HSE06 ΔSCF on r2SCAN+rVV10 geometries run on clean m-HfO₂(001), F atom (bonded to Si, and to Hf of the surface; F-Si 1.71 Å, F-surface Hf 2.20 Å) of intact adsorbed SiF4, areal coverage of 0.95 per square nanometer (remark: its lab check passed, but had no case like this; the surface is metastable, as it has a lower form; at best metastable, as a reacted form is lower; a bond of the surface opens) finished: F 1s BE (vs. E_vac of the adsorbate-free surface, one-point calibration to experiment) = 693.12 eV
HSE06 ΔSCF on r2SCAN+rVV10 geometries run on fluorinated wurtzite-phase ZnO(101̄0) carrying 11.9 F/nm², surface F atom (bonded to Zr of the adsorbate; 0.1 Å below the adsorbate-free surface's top heavy atom; one of 2 alike) beside reacted ZrCl4 (split into Cl3F2Zr (with F2 from the slab, on O and Zn) and Cl (on Zn)), areal coverage of 0.75 per square nanometer (remark: its lab check passed, but had no case like this; the surface is metastable, as it has a lower form; other products may be lower) finished: F 1s BE (vs. E_vac of the adsorbate-free surface, one-point calibration to experiment) = 691.32 eV